With MACE-MPA-0 (machine-learned potential), we obtain for Zn substituting for Al in Sr3TaAl2O9 [P-3m1] (1 in 6) a substitution energy of 6.06 eV.
With r2SCAN+SOC, we obtain for Zn substituting for Ga in InGeGaTe$_3$ [#156] (1 of 4 replaced) (remark: doubtful: it includes the strain energy of another functional's geometry) a substitution energy of -0.03 eV.
With MACE-MPA-0 (machine-learned potential), we obtain for P substituting for Te in BeTe (beryllium telluride) [#216] (1 of 27 replaced) a substitution energy of 0.43 eV.
Calculations on Mn substituting for Pd (12-fold site) in AgPd$_5$Se [#123] (1 of 20 replaced) with r2SCAN+rVV10 yield a substitution energy of -0.55 eV.
With BEEF-vdW, we obtain for I substituting for S in Zr$_2$PS$_2$ [#166] (1 of 14 replaced) (remark: doubtful: it includes the strain energy of another functional's geometry) a substitution energy of 0.47 eV.
Calculations on Fe substituting for Ni in CdNi$_4$Sc [#216] (1 of 16 replaced) with r2SCAN meta-GGA yield a substitution energy of 0.44 eV.
Calculations on Ge substituting for Al in ScAl2Si [P4/mmm] (1 in 16) with DFT (PBEsol) yield a substitution energy of 0.07 eV.
With rVV10, we obtain for Sr substituting for Ba in BaH$_5$O$_3$Cl [#129] (1 of 4 replaced) a substitution energy of 0.20 eV.
Calculations on Mg substituting for Ag (site 3 of 4) in Ag2Cu3In [P3m1] (1 in 16) with PET-OMat-S (machine-learned potential) yield a substitution energy of -0.62 eV.
With r2SCAN meta-GGA, we obtain for Al substituting for Zn (site 4 of 7) in Zn7S4Se3 [Cm] (1 in 14) (remark: doubtful: the cell, or its vacuum, may be too small for this result) a substitution energy of 1.39 eV.
With r2SCAN+SOC, we obtain for Hf substituting for Sc in TiSc$_2$B$_6$ [#162] (1 of 12 replaced) a substitution energy of -0.56 eV.
Calculations on Sn substituting for Ti (next to 3 C) in Al$_2$Ti$_5$C$_2$N [#166] (1 of 20 replaced) with MACE-MPA-0 (machine-learned potential) yield a substitution energy of 3.19 eV.